With r2SCAN+rVV10, we obtain for the reaction Al-O + NH3 → Al-NH2 + H-O of one molecule with one Al-O bond in amorphous phase of Zr2Al2O7 (at one 1.78 Å bond picked as typical, with the attacked Al bonded to 5 O, and the leaving O to 2 Al and 1 Zr at angles of 95° and 136° to the bond, in the product) (remark: a learned potential made the glass; other bonds change too; the attacked bond doesn't fully break) a net atomic charge on the attacked Al (Bader) of 2.46 e, a Bader charge q(O) of the leaving atom of -1.54 e, a Bader effective charge of the N atom originating from the molecule of -1.64 e and a QTAIM charge of the transferred H atom of 0.64 e. Calculations on the reaction Al-N + H2O → Al-OH + H-N of one molecule with one Al-N bond in amorphous AlN (at one 2.04 Å bond picked for a low transition state, with the attacked Al bonded to 4 N, and the leaving N to 4 Al at angles of 87°, 114° and 116° to the bond, before the molecule comes) with r2SCAN+rVV10 (remark: a learned potential made the glass) yield a net atomic charge on the attacked Al (Bader) of 2.39 e and a Bader charge q(N) of the leaving atom of -2.38 e. With r2SCAN+rVV10, we obtain for the reaction Al-O + NH3 → Al-NH2 + H-O of one molecule with one Al-O bond in amorphous phase of HfAl2O5 (at one 1.83 Å bond picked for a low transition state and for a low product, with the attacked Al bonded to 4 O, and the leaving O to 2 Al and 1 Hf at angles of 109° and 132° to the bond, at the transition state) (remark: a learned potential made the glass; other bonds change too) a net atomic charge on the attacked Al (Bader) of 2.47 e, a Bader charge q(O) of the leaving atom of -1.43 e, a Bader effective charge of the N atom originating from the molecule of -1.62 e and a QTAIM charge of the transferred H atom of 0.56 e. Calculations on the reaction Al-O + HCl → Al-Cl + H-O of one molecule with one Al-O bond in amorphous Al2O3 (at one 1.83 Å bond picked as typical, with the attacked Al bonded to 5 O, and the leaving O to 3 Al at angles of 98° and 107° to the bond, before the molecule comes) with r2SCAN+rVV10 (remark: a learned potential made the glass) yield a net atomic charge on the attacked Al (Bader) of 2.50 e and a Bader charge q(O) of the leaving atom of -1.67 e.